Simulation summary

We ran DFT-LDA on the magnesium copper oxide Mg<sub>4</sub>CuO<sub>5</sub> [I4/mmm] and found that its calculated bandgap is 0.00 eV. We ran GGA-PBEsol on PbSn<sub>4</sub>SeTe<sub>4</sub> [I4/mmm] (+2% biaxial strain in the (001) plane) and found that its calculated bandgap is 0.00 eV. We ran r2SCAN+SOC on double perovskite LiSr2ReO6 [Fm-3m] (+2% uniaxial strain along [111]) and found that its calculated bandgap is 2.09 eV. We ran PW91 on Ga2AlPAs2 [P3m1] (-2.4% uniaxial strain along [0001]) and found that its calculated bandgap is 0.71 eV.